First-principles data

According to r2SCAN+rVV10, HgGaCl4 (space group #2) has a hole mass (at 22° from [10−1]) of 1.2 m_e, a hole mass (along [101]) of 2.6 m_e and a hole mass (at 2° from the normal to the ac plane) of 9.3 m_e.
At the r2SCAN+rVV10 level, C15H17N5O (space group #2) shows a hole mass (at 11° from the normal to the ac plane) of 6.1 m_e, a hole mass (at 6° from a) of 13 m_e and a hole mass (at 13° from the normal to the ab plane) of 30 m_e.
According to r2SCAN meta-GGA, Na2RuCl6 (space group P21/c) has a hole mass (at 17° from a) of 3.7 m_e and a hole mass (at 17° from the normal to the ab plane) of 19 m_e.
At the r2SCAN+rVV10 level, Cs2RuCl5F (space group #107) shows a hole mass (in the ab plane) of 2.5 m_e.
At the r2SCAN meta-GGA level, RbNaHfF6 (space group #163) shows a hole mass (in the ab plane) of 43 m_e and a hole mass (along c) of 30 m_e.
According to r2SCAN meta-GGA, CsRb3Mg2Sn2 (space group Pm) has a hole mass (at 11° from [10−1]) of 0.99 m_e, a hole mass (along b) of 2.4 m_e and a hole mass (at 13° from [101]) of 5.0 m_e.
At the r2SCAN+rVV10 level, Na3ErBr6 (space group C2) shows a hole mass (at 5° from the normal to the ab plane) of 1.2 m_e, a hole mass (at 5° from a) of 4.5 m_e and a hole mass (along b) of 6.4 m_e.
At the r2SCAN+rVV10 level, C2H6CsNO4S2 (space group #14) shows a hole mass (along b) of 2.8 m_e and a hole mass (at 13° from the normal to the bc plane) of 20 m_e.
According to r2SCAN+U, Co3Mn(PO4)4 (space group #6) has a hole mass (along b) of 0.69 m_e and a hole mass (along a) of 3.5 m_e.
At the r2SCAN+U+rVV10 level, K3Tl3VBr8 (space group R-3m) shows a hole mass (in the ab plane) of 6.0 m_e and a hole mass (along c) of 2.7 m_e.
According to r2SCAN+U, CeNi(BO3)2 (space group R-3) has a hole mass (in the ab plane) of 4.4 m_e and a hole mass (along c) of 9.3 m_e.
According to r2SCAN+U, TlNiPdF5 (space group #74) has a hole mass (along a) of 0.41 m_e, a hole mass (along c) of 10 m_e and a hole mass (along b) of 23 m_e.
At the r2SCAN+rVV10 level, C2H2O4Pb (space group #19) shows a hole mass (along b) of 0.85 m_e, a hole mass (along a) of 1.5 m_e and a hole mass (along c) of 5.1 m_e.
At the r2SCAN+U+rVV10 level, Tl2PbMnCl6 (space group #2) shows a hole mass (at 3° from b) of 1.4 m_e, a hole mass (at 28° from [110]) of 2.2 m_e and a hole mass (at 6° from the normal to the ab plane) of 6.3 m_e.
At the r2SCAN+U level, Cu3MnV4O14 (space group #1) shows a hole mass (at 10° from [1−10]) of 13 m_e and a hole mass (at 11° from the normal to the ab plane) of 33 m_e.
According to r2SCAN meta-GGA, BaCa2ZnF8 (space group #2) has a hole mass (at 8° from [1−10]) of 3.2 m_e, a hole mass (at 17° from [011]) of 10 m_e and a hole mass (at 26° from [110]) of 23 m_e.
At the r2SCAN meta-GGA level, Ca2AmNbO6 (space group #7) shows a hole mass (at 10° from a) of 12 m_e, a hole mass (at 10° from the normal to the ab plane) of 20 m_e and a hole mass (along b) of 21 m_e.
At the r2SCAN+rVV10 level, C9H12N6OS (space group #2) shows a hole mass (at 9° from [101]) of 3.0 m_e, a hole mass (at 3° from [11−1]) of 7.0 m_e and a hole mass (at 24° from b) of 18 m_e.
At the r2SCAN meta-GGA level, TlIn2F7 (space group #65) shows a hole mass (along c) of 3.8 m_e, a hole mass (along b) of 3.8 m_e and a hole mass (along a) of 12 m_e.
At the r2SCAN meta-GGA level, Cs2(UO2)2(SeO4)3 (space group P-421m) shows a hole mass (in the ab plane) of 25 m_e.
According to r2SCAN+rVV10, YIn3Br6 (space group #14) has a hole mass (at 2° from a) of 1.5 m_e, a hole mass (along b) of 1.7 m_e and a hole mass (at 2° from the normal to the ab plane) of 3.3 m_e.
According to r2SCAN meta-GGA, Na4PuO4(OH)3·2H2O (space group #2) has a hole mass (at 14° from b) of 26 m_e and a hole mass (at 18° from [1−1−1]) of 49 m_e.
According to r2SCAN meta-GGA, Rb2KPbF8 (space group #10) has a hole mass (at 21° from a) of 19 m_e and a hole mass (along b) of 43 m_e.
At the r2SCAN+U+rVV10 level, V2(OH)2BrCl (space group #156) shows a hole mass (in the ab plane) of 16 m_e.